Calculated properties

finite-field PBEsol gives those unreacted O-H bonds that were held in place (5 per cell) around the step O-H* + O-Si(SiCl3)Cl2* → (O)2Si(SiCl3)Cl* + HCl (earlier: Si2Cl6 binds at O-H and loses Cl as HCl; SiCl3 = trichlorosilyl) on a-InGaZnO₄ terminated by OH at an areal density of 6.9 nm⁻² (A_cell = 1.2 nm²) (remark: not checked against measurements; one small patch, and a learned potential made the glass; another conformer than in r2SCAN+rVV10; each bond is taken as a local mode) a summed infrared intensity of their stretches (before the step, field normal to the surface) of 102 km/mol.